Computed values

r2SCAN gives hcp magnesium (P63/mmc) (at a pressure of 3 GPa) an a-axis lattice constant of 3.106 Å, a lattice parameter c of 5.028 Å, a crystallographic density D_x of 1.921 g/cc, an average nearest-neighbor distance of 3.088 Å, a d_min(Mg–first shell) of 3.088 Å and a distance from Mg to its farthest first-shell neighbor of 3.106 Å. When Mg (P63/mmc) at ambient pressure is measured, the density is 1.74 g/cm³ (cast). When Mg (hcp, P63/mmc) at ambient pressure is measured, a = 3.203, c = 5.2 Å.
PBEsol gives CrHfN3Zr (Imm2) (at a pressure of 2 GPa) (remark: doubtful) an a-axis lattice constant of 3.027 Å, a cell length b of 3.532 Å, a lattice parameter c of 11.88 Å, a crystallographic density D_x of 9.512 g/cc, an average nearest-neighbor distance of 1.978 Å and a d_min(Cr–first shell) of 1.766 Å.